How well do first-principles methods describe tetragonal SrCrO3?

### Néel temperature
| source | value | notes |
|---|---|---|
| r²SCAN | 233 K | calculated |
| measured | 40 K | tetragonal perovskite, approximate; minority tetragonal phase |